Within r2SCAN with HSE06 band edges, the MoSc–amorphous ZrO₂ interface (remark: a learned potential made the glass; doubtful) is found to have a hole injection barrier of 4.30 eV.

the AgCd–amorphous SiO₂ interface was studied in r2SCAN with HSE06 band edges (remark: a learned potential made the glass; doubtful), where its hole injection barrier equals 5.38 eV.

the Pt₃Sb–amorphous Al₂O₃ interface was studied in r2SCAN with HSE06 band edges (remark: a learned potential made the glass; doubtful), where its hole injection barrier equals 3.40 eV.

Zr3Pd on amorphous SiO2 was studied in r2SCAN with HSE06 band edges (remark: a learned potential made the glass; doubtful), where its hole injection barrier equals 5.53 eV.

Within r2SCAN with HSE06 band edges, the PtZr–amorphous Al₂O₃ interface (remark: a learned potential made the glass; doubtful) is found to have a hole injection barrier of 4.45 eV.

I4/mmm MoSi2(101) on R-3m Bi2Se3(0001) was studied in r2SCAN+rVV10 with HSE06 band edges (remark: this method failed a lab check: a barrier's change between two metals on one substrate), where its hole injection barrier equals 0.866 eV.

the HfSi₃–amorphous Al₂O₃ interface was studied in r2SCAN with HSE06 band edges (remark: a learned potential made the glass; doubtful), where its hole injection barrier equals 4.35 eV.

Within r2SCAN with HSE06 band edges, the Al₃Ca–amorphous SiO₂ interface (remark: a learned potential made the glass; doubtful) is found to have a hole injection barrier of 5.97 eV.

the Al₃Pt–amorphous HfO₂ interface was studied in r2SCAN with HSE06 band edges (remark: a learned potential made the glass; doubtful), where its hole injection barrier equals 4.40 eV.

amorphous Al0.6Y0.4O1.5 on GaN was studied in r2SCAN with hybrid band edges (remark: a learned potential made the glass), where its valence band offset (VBO, barrier for holes from GaN into Al₀.₆Y₀.₄O₁.₅) equals 1.44 eV.

Within r2SCAN with HSE06 band edges, the Ni₃Sc–amorphous HfO₂ interface (remark: a learned potential made the glass; doubtful) is found to have a hole injection barrier of 4.00 eV.

Within r2SCAN+rVV10 with HSE06 band edges, Au(100) deposited on PbTe(100) (remark: this method failed a lab check: a barrier's change between two metals on one substrate) is found to have a hole injection barrier of 0.636 eV.

Within r2SCAN with hybrid band edges, a GaN channel with an amorphous B₂Hf₂O₇ dielectric (remark: a learned potential made the glass) is found to have a valence band offset (VBO, barrier for holes from GaN into B₂Hf₂O₇) of 1.37 eV.

Within r2SCAN with HSE06 band edges, HfMn on amorphous SiO2 (remark: a learned potential made the glass; doubtful) is found to have a hole injection barrier of 5.57 eV.

Within r2SCAN+rVV10 with HSE06 band edges, the PbI₂ monolayer/In(101) interface (remark: this method failed a lab check: a barrier's change between two contacts, against spectra) is found to have a hole injection barrier of 2.84 eV.

Within r2SCAN with HSE06 band edges, BeTi on amorphous ZrO2 (remark: a learned potential made the glass; doubtful) is found to have a hole injection barrier of 4.12 eV.

Within r2SCAN with HSE06 band edges, the CuTl–amorphous HfO₂ interface (remark: a learned potential made the glass; doubtful) is found to have a hole injection barrier of 3.92 eV.

Within r2SCAN with HSE06 band edges, the AlNi–amorphous Al₂O₃ interface (remark: a learned potential made the glass; doubtful) is found to have a hole injection barrier of 4.55 eV.

the Sc₃Ir–amorphous HfO₂ interface was studied in r2SCAN with HSE06 band edges (remark: a learned potential made the glass; doubtful), where its hole injection barrier equals 4.49 eV.

Within r2SCAN with HSE06 band edges, IrPd on amorphous ZrO2 (remark: a learned potential made the glass; doubtful) is found to have a hole injection barrier of 3.17 eV.

Within r2SCAN with HSE06 band edges, the AuZr–amorphous SiO₂ interface (remark: a learned potential made the glass; doubtful) is found to have a hole injection barrier of 5.36 eV.

the Zr₃Sn–amorphous ZrO₂ interface was studied in r2SCAN with HSE06 band edges (remark: a learned potential made the glass; doubtful), where its hole injection barrier equals 4.27 eV.

CoTa on amorphous HfO2 was studied in r2SCAN with HSE06 band edges (remark: a learned potential made the glass; doubtful), where its hole injection barrier equals 3.97 eV.

Within r2SCAN+rVV10 with HSE06 band edges, NdGa₂(0001) deposited on Bi₂GeTe₄(0001) (remark: this method failed a lab check: a barrier's change between two metals on one substrate; 4f levels left out) is found to have a hole injection barrier of 1.07 eV.